4H-silicon carbide (space group P63mc), Si-site Rh, 4H polytype, charge -1, spin 1, on the hexagonal site of Si, about Cs symmetry, nucleus: Si with 4 C at 1.84 to 1.90 Å, 3.1 Å from the atom with the most spin, mean of 2 alike / r²SCAN on HSE06 geometries (remark: the ground state is unsure) / local spin population from Voronoi analysis 0.031 electrons
baddeleyite-type hafnium oxide, Hf-site W neighboring the O vacancy, charge -2, spin 1, on the O site with 3 Hf at a mean 2.08 Å, about C1 symmetry, nucleus: W with 4 O at 2.06 to 2.18 Å and 2 Hf at 2.75 to 2.77 Å, part of the defect and with the most spin / HSE06 hybrid DFT (remark: the ground state is unsure) / local spin population from Voronoi analysis 1.304 electrons / net s-electron spin within the atom's projector augmented-wave sphere 0.088 electrons / site-projected net spin of p character (PAW sphere) 0.004 electrons / d contribution to the site's PAW-sphere spin magnetisation 1.100 electrons / f-projected spin magnetization within the atom's PAW sphere 0.001 electrons